First-principles data

r²SCAN run on (11-20) GaAlPAs surface (P3m1), film 9.8 angstroms in thickness finished: calculated minimum direct energy gap = 1.812 eV
HSE06 run on titanium dioxide (TiO2) (Pnma), (010)-oriented surface, film 9.2 angstroms in thickness finished: electron affinity = 3.73 eV; vs lab value: TiO2 (rutile, P42/mnm): electron affinity 4 eV (single crystal, vacuum-reduced n-type, derived using Au work function 4.9 eV, Au Schottky barrier height)